At the ωB97M-V/SMD//B3LYP-D4 level, the oxidation of the Si–H bond in SiH2F-H by HO2⁻ in water (stepwise oxidative pathway, 1 M etchant, 3 added explicit waters) (remark: this method missed its lab check; probably too high, as this functional overestimates saddles with a long O-O bond) shows a ΔG‡ of TS2 for H transfer with O–H formation, Si–H cleavage and O–O cleavage at 25 °C, measured from the separated reactants of 37.2 kJ/mol.

According to ωB97M-V/C-PCM//B3LYP-D4, the aqueous-phase hydrolysis of the B-N linkage by H3O⁺ in the B(OH)2-NHSiH3 cluster representing SiBN (explicit solvation by 3 further H2O, 1 mol dm⁻³ etchant, by an associative mechanism) (remark: this method missed its lab check; in ωB97M-V/SMD it lies below a neighboring minimum, so is no barrier from that side) has a relative Gibbs energy of TS2 (hydrogen transfer, 25 °C, separated reactants as zero) of 27.7 kJ/mol.

At the LC-ωPBE-D3(BJ)/SMD//B3LYP-D4 level, the aqueous cleavage of the Mo-O bond of MoO2(OH)-OMoO2OH (a cluster model of MoO3) by NH2OH (by its O) (3 further explicit waters, etchant at 1 mol/L, a path on which the metal first binds the new group) (remark: this method missed its lab check; in ωB97M-V/SMD it lies below a neighboring minimum, so is no barrier from that side; includes the metal's uptake of water; the metal may hold too few waters; forms with a further bridge, which can be much lower, were left out) shows a ΔG(TS2, Mo–O cleavage + H transfer) vs. separated reactants at 25 °C of 12.1 kJ/mol.

According to ωB97M-V/C-PCM//B3LYP-D4, the aqueous cleavage of the Si-F bond of Si(OSiH3)2(OH)-F (a cluster model of fluorinated SiO2) by water (helped by HF) (3 further explicit waters, etchant at 1 mol/L, associative path) (remark: this method missed its lab check; in ωB97M-V/SMD it lies below a neighboring minimum, so is no barrier from that side) has a relative Gibbs energy of TS2 (hydrogen transfer, 25 °C, separated reactants as zero) of 63.1 kJ/mol.